Simulation summary

a learned potential (on structures that it relaxed and DFT didn't) run on NaMg5Ni2O8 in Immm, ion: Mg, by: vacancy, directions: 1 finished: ML-potential V_Mg hopping barrier E_mig for the easiest percolating pathway = 2.19 eV